Within r²SCAN, the nitrogen–phosphorus complex (N_O–P_Si) in zircon (O4SiZr) (charge +1, Cs symmetry) is found to have a ⟨d(P–O)⟩ over 3 O neighbors of the defect P of 1.536 Å, a d(N–P) at the defect of 1.626 Å and a total spin magnetic moment of 1 μ_B.